Sn3S2Se (P-3m1), neutral Sn-on-S antisite (SnS), 24-atom host supercell, chemical potentials taken from the elemental phases; r²SCAN (remark: doubtful: it includes the strain energy of another functional's geometry); formation energy: 2.12 eV
Mo2W2SeTe7 (Pm), neutral Te-site vacancy (VTe) (site 6 of 7), 24-atom host supercell, chemical potentials taken from the elemental phases; rev-vdW-DF2 (remark: doubtful: it includes the strain energy of another functional's geometry); formation energy: 1.94 eV
CuPt-ordered InGaP2 (R3m), neutral Li interstitial, 28-atom cell, from the pure elements; PET-OMAD-S (machine-learned potential); formation energy: -0.76 eV
chalcopyrite magnesium silicon arsenide (I-42d), neutral Mg-site vacancy (VMg), 32-atom host supercell, chemical potentials taken from the elemental phases; MACE-MPA-0 (machine-learned potential); formation energy: 2.30 eV
Au5CuSn6 (P-3m1), neutral Au vacancy (site 3 of 3), 36-atom cell, from the pure elements; LDA (remark: doubtful: it includes the strain energy of another functional's geometry); formation energy: 0.87 eV
ZrTaC2 (R-3m), neutral Ta vacancy, 28-atom cell, from the pure elements; PBEsol; formation energy: 6.94 eV
wurtzite tin monocarbide (P63mc), neutral C-site vacancy (VC), 36-atom cell, Sn-rich growth conditions; PET-OMat-S (machine-learned potential); formation energy: 1.95 eV
TiHfPb2O6 (Pmm2), neutral Hf-on-Ti antisite (HfTi), 40-atom host supercell, chemical potentials taken from the elemental phases; SevenNet-0 (machine-learned potential); formation energy: -1.19 eV
1T-titanium(IV) sulfide, neutral Ti-site vacancy (VTi), (0001) biaxial strain ε = +3%, 27-atom cell, S-rich limit; MACE-MPA-0 (machine-learned potential) (remark: doubtful: it includes the strain energy of another functional's geometry); formation energy: 2.70 eV
HfZrBa2O6 (P4/mmm), neutral O-site vacancy (VO) (next to 2 Zr), 30-atom host supercell, chemical potentials taken from the elemental phases; SevenNet-l3i5 (machine-learned potential); formation energy: 6.43 eV
WSSe (P-6m2), neutral S-on-Se antisite (SSe) (site 1 of 2), 36-atom host supercell, chemical potentials taken from the elemental phases; PET-OMat-S+D3(BJ) (machine-learned potential); formation energy: -0.62 eV
ordered Ge0.125Si0.875 (P-4m2), neutral Ge-on-Si antisite (GeSi) (site 2 of 4), (001) biaxial strain ε = -3%, 32-atom cell, Si-rich limit; PBE; formation energy: -0.14 eV
Na3Cl2I (P-3m1), neutral H interstitial (H_i), +2.4% biaxial strain in the (0001) plane of the ordered structure, 24-atom supercell, referenced to the pure elements; PET-OMat-S (machine-learned potential); formation energy: 2.19 eV
In2Ru (Fddd), neutral H interstitial (H_i), 24-atom cell, In-rich growth conditions; PBEsol; formation energy: 0.34 eV
Hf3TiN4 (Pm-3m), neutral Hf-on-Ti antisite, 32-atom cell, from the pure elements; PET-OMat-S (machine-learned potential); formation energy: -0.13 eV
epsilon-iron monosilicide, neutral Si-on-Fe antisite (SiFe), 32-atom cell, Si-rich growth conditions; PBE; formation energy: 0.66 eV
defect chalcopyrite cadmium indium selenide (I-4), neutral native Cd interstitial (Cd_i), 35-atom host supercell, chemical potentials taken from the elemental phases; PBEsol; formation energy: 1.34 eV
CoPt2NiAl4 (Amm2), neutral Co vacancy, under +1.5% of biaxial strain in the (001) plane (on the ordered crystal's own axes), 32-atom cell, from the pure elements; vdW-DF-cx (remark: doubtful: it includes the strain energy of another functional's geometry); formation energy: 0.78 eV
Zr2CO (R-3m), neutral Zr-site vacancy (VZr), 28-atom host supercell, chemical potentials taken from the elemental phases; PBE (remark: doubtful: it includes the strain energy of another functional's geometry); formation energy: 2.88 eV
Si2CGe (R3m), neutral Ge-on-Si antisite (GeSi) (next to 1 C), 28-atom host supercell, chemical potentials taken from the elemental phases; rSCAN (remark: doubtful: it includes the strain energy of another functional's geometry); formation energy: 0.56 eV
ordered Mg0.5Zn0.5O (P3m1), neutral Mg-on-Zn antisite (MgZn), 36-atom host supercell, chemical potentials taken from the elemental phases; PET-OMat-S+D3(BJ) (machine-learned potential); formation energy: -2.52 eV
ordered W0.25Mo0.75Se2 (P-6m2), neutral Se-site vacancy (VSe) (site 1 of 4), 36-atom host supercell, chemical potentials taken from the elemental phases; PET-OMat-S+D3(BJ) (machine-learned potential); formation energy: 3.43 eV
Al8P3As5 (Cm), neutral As vacancy (site 1 of 5), 32-atom cell, from the pure elements; PBE; formation energy: 3.80 eV
ordered Mg0.75Zn0.25O (Pm), neutral O-site vacancy (VO) (site 3 of 4), 32-atom host supercell, chemical potentials taken from the elemental phases; PBE+D3(BJ) (remark: doubtful: it includes the strain energy of another functional's geometry); formation energy: 6.31 eV